Computed values

The band of the rock of CH3 bonded to Si (the highest in wavenumber of 4 such; 3 modes per cell) at the reacting site after the step N-H* + SiMe3(NMe2) → N-SiMe3* + HNMe2 on amorphous Si3N4 with 4.3 NH2 and 4.3 NH per nm² (1.2 nm² cell) was studied in DFT (PBEsol) (remark: not checked against measurements; one small patch, and a learned potential made the glass; the product may have lower forms; rough, from few k-points), where its sum of the two in-plane components of the infrared intensity per cell equals 370 km/mol.